Task: estimate the r2SCAN ΔSCF result for interstitial N in HfZrO4 (Pc) (polar orthorhombic phase, Hf and Zr in alternate (001) planes, charge -3, on the O site with 2 Zr at 2.04 to 2.16 Å and 1 Hf at 2.13 Å, atom: O with 1 Hf at 2.07 Å, 3 Zr at 2.12 to 2.67 Å, 1 N at 2.32 Å and 5 O at 2.38 to 2.66 Å, part of the defect) (remark: such values missed their lab check; metastable, as the same atoms form a lower defect).
Answer: O 1s core-level binding energy shift relative to the average over O sites in the perfect crystal -1.39 eV, initial-state contribution to the O 1s core-level shift relative to the average over O sites in the perfect crystal -1.22 eV and core-hole screening component of the O 1s XPS chemical shift with respect to the mean over oxygen sites in the defect-free crystal -0.17 eV

Task: estimate the HSE06 ΔSCF on r2SCAN geometries result for an O atom (neighbours Ga at 1.88 Å (which has 4 O), Ga at 1.94 Å (4 O), Zn at 2.18 Å (4 O), In at 2.31 Å (5 O); 2.68 Å from the defect) at an O vacancy (charge +2; the missing O was bonded to 1 In, 2 Ga and 1 Zn; nearest metals In at 2.2 Å, Zn at 2.4 Å, Ga at 2.5 Å, Ga at 2.8 Å and In at 3.1 Å) in amorphous phase of InGaZnO₄ (3 K/ps quench) (remark: not checked against measurements; a learned potential made the glass; without the cell's charged background, about 0.2 eV higher per unit of positive charge).
Answer: O 1s XPS binding energy shift vs. the mean over O atoms in the defect-free film 0.56 eV

Task: estimate the PBEsol ΔSCF on r2SCAN+rVV10 geometries result for an O atom (bonded to C, and to Si of the surface) of intact adsorbed MeCHO on dried amorphous SiO2, with strained, exposed Si and 1.4 free OH per nm² (coverage 0.69 per nm²) (remark: not checked against measurements; one small patch, and a learned potential made the glass; the surface is metastable, as it has a lower form; at best metastable, as a reacted form is lower; less sure, as electrons probably drifted into a level that the hole pulls down).
Answer: core-level O 1s binding-energy shift (relative to O bonded to C in gaseous MeCHO) 2.07 eV

Q: What does PBEsol ΔSCF on HSE06 geometries give for an O atom (bonded to 2 Si at 1.63 Å with an angle of 130°; 0.1 Å into the amorphous ZrO2 from the interface) in a stack of ZrO₂ on SiO₂ (both amorphous) (remark: atoms' shifts narrowly missed their lab check; one small model of the interface)?
A: The O 1s CLS vs. mean BE inside a-ZrO₂ is 1.51 eV, the initial-state contribution to the O 1s core-level shift relative to the mean line inside the amorphous ZrO₂ is 0.13 eV and the O 1s final-state shift vs. the mean BE inside the a-ZrO₂ layer is 1.38 eV.

Task: estimate the LAK ΔSCF on r2SCAN geometries result for an O atom (neighbours In at 2.10 Å (which has 5 O), Zn at 2.13 Å (4 O), In at 2.13 Å (6 O), In at 2.17 Å (5 O)) in amorphous In-Ga-Zn oxide (In:Ga:Zn = 4:2:3) (defect-free, quenched sample 3) (remark: not checked against measurements; a learned potential made the glass).
Answer: O 1s XPS binding energy shift vs. the mean over O atoms in the defect-free film -0.11 eV

Q: What does PBEsol ΔSCF on HSE06 geometries give for an O atom (bonded to 1 Ga at 1.84 Å and 2 In at 2.12 to 2.17 Å; 5.5 Å from the defect's centre; 3.4 Å into the amorphous InGaZnO4 from the interface) at an O vacancy (charge 0; 6.5 Å into the amorphous InGaZnO4 from the interface) in a stack of HfO₂ on InGaZnO₄ (both amorphous) (remark: atoms' shifts narrowly missed their lab check; one small model of the interface)?
A: The ΔEB(O 1s) relative to the same atom in the defect-free system is -0.08 eV, the O 1s chemical shift due to initial-state effects, relative to the same atom in the defect-free system is -0.05 eV and the O 1s chemical shift due to final-state effects, relative to the same atom in the defect-free system is -0.03 eV.

Task: estimate the r2SCAN ΔSCF result for an O atom (bonded to 3 Hf at 2.12 to 2.42 Å and 1 Ti at 2.14 Å; 2.5 Å from the defect's centre; 2.2 Å into the amorphous HfO2 from the electrode's outer plane) at an O vacancy (4.3 Å into the amorphous HfO2 from the electrode's outer plane) in a stack of a-HfO₂ between two TiN(001) contacts (remark: atoms' shifts narrowly missed their lab check; one small model of the interface; the stack has a lower, rebuilt form).
Answer: ΔEB(O 1s) relative to the same atom in the defect-free system 0.02 eV

Q: What does r2SCAN ΔSCF on HSE06 geometries give for an O atom (bonded to 1 H at 1.00 Å and 2 Si at 1.82 to 1.83 Å; bonded to the added H; at the interface) at interstitial H (charge +1; 1.0 Å into the amorphous SiO2 from the interface) in a stack of SiO₂/Si₀.₇₅Ge₀.₂₅(001) stack with the Si₀.₇₅Ge₀.₂₅ coherently strained to silicon (remark: atoms' shifts narrowly missed their lab check; one small model of the interface; the alloy is an ordered stand-in)?
A: The ΔEB(O 1s) relative to the same atom in the defect-free system is 2.84 eV.

Q: What does r2SCAN ΔSCF give for an O atom (neighbours Zn at 1.99 Å (which has 4 O), In at 2.08 Å (5 O), In at 2.08 Å (5 O); 2.75 Å from the defect) at an O vacancy (charge 0; the missing O was bonded to 1 In and 2 Ga; nearest metals Ga at 1.6 Å, Ga at 1.6 Å, In at 2.1 Å, Zn at 3.2 Å and In at 3.2 Å) in a-In–Ga–Zn–O with cation ratio In:Ga:Zn = 2:1:1 (remark: not checked against measurements; a learned potential made the glass)?
A: The O 1s XPS binding energy shift vs. the mean over O atoms in the defect-free film is -0.12 eV.

Q: What does HSE06 ΔSCF on r2SCAN+rVV10 geometries give for an O atom (in O2S; bonded to S) of reacted SO2 (inserted into a surface Si-Si bond) on Si(100)-(2×1):H with H–Si–Si–H dimers (surface coverage 0.85 nm⁻²) (remark: not checked against measurements; other products may be lower)?
A: The EB(O 1s) − EB(O 1s, O bonded to S in SO₂ gas) is -4.72 eV.

Task: estimate the r2SCAN ΔSCF on HSE06 geometries result for an O atom (bonded to 2 Si at 1.65 to 1.66 Å with an angle of 121°; 2.8 Å from the defect's centre; 1.0 Å into the amorphous SiO2 from the interface at the Si face (0001) of 4H-SiC) at an O dangling bond (backed by one Si) with F in place of the O (charge 0; 3.3 Å into the amorphous SiO2 from the interface at the Si face (0001) of 4H-SiC) in a stack of SiO2 on the polar faces of 4H-SiC (remark: atoms' shifts narrowly missed their lab check; one small model of the interface).
Answer: EB − ⟨EB⟩ for O 1s (average taken inside the amorphous SiO₂ without the defect) -0.80 eV

Q: What does PBEsol ΔSCF on r2SCAN geometries give for a germanium substitutional on yttrium in cubic yttrium oxide (charge -1, on the Y site with 6 O at 2.28 Å, atom: O with 3 Y at 2.15 to 2.26 Å, 2.9 Å from the defect) (remark: such values missed their lab check)?
A: The O 1s core-level shift relative to the perfect crystal is -0.97 eV.